First-principles data

[r2SCAN] bcc Mo Σ5 (001) twist grain boundary containing H, 1 solute atom per 0.99 nm² (remark: not checked against measurements): free-surface segregation energy from an interstitial site in bulk Mo (negative if bound) (solute left where the cleavage finds it) = -1.42 eV